{"compound": "LaLuO3", "system": "(11-20) film, about 8 Å thick (on the ordered crystal's own axes), with Sc for the outermost La", "method": "GGA-PBE", "ionisation energy [eV]": 4.9}